Simulation summary

stepped Si(001)-(2×1) with rebonded SB steps, H-terminated except at the reaction site, reaction SiCl2(g) → SiCl2* (addition to dangling bonds; the Si atom bridges the two sites) at two neighbouring rebonded atoms at a step's foot (bare Si and bare Si), 4.73 nm² cell by r²SCAN+rVV10 => length of the shorter of the two new Si–Si bonds in the product 2.40 Å, larger of the two new Si–Si bond distances in the product structure 2.40 Å